Computed values

crystal, symmetry, case, theory, wavenumber of the lowest-lying optical phonon at the Brillouin zone centre (negative if imaginary) [cm-1]
AlCuTe2, I-42d, under biaxial strain of -1.5% in the (100) plane, MACE-MPA-0+D3(BJ) (machine-learned potential), 51.63
CuLiSc4, Cmmm, -, PBEsol, 103.3